First-principles data

We ran r²SCAN on LaCu8Al4 (I4/mmm) and found that its shear modulus G is 56 GPa and its modulus of elasticity in tension is 145 GPa. We ran r²SCAN on Sc3IrSi3 (Pnma, #62) and found that its shear modulus G is 87 GPa and its modulus of elasticity in tension is 215 GPa.